DFT results

1. Zr6CdGa (#200): SevenNet-l3i5 (machine-learned potential) aggregate compressional wave velocity V_P 4.069 km/s, polycrystalline transverse sound velocity 1.767 km/s, Debye temperature (elastic) 213.3 K
2. SrRuGa3 (#107): r²SCAN crystallographic density D_x 6.484 g/cc, mean nearest-neighbour (NN) spacing 2.628 Å, unit-cell parameter a 4.361 Å, lattice parameter c 10.72 Å, d_avg (Ga site to first-shell neighbours) 2.609 Å
3. MgZn5O6 (P31m): GGA-PBEsol cell volume per atom 11.8 Å³/atom
4. Ba2HfPdO6 (Fm-3m): GGA-PBEsol (remark: doubtful) direction-averaged hole mass m_h (harmonic mean) 2.486 m₀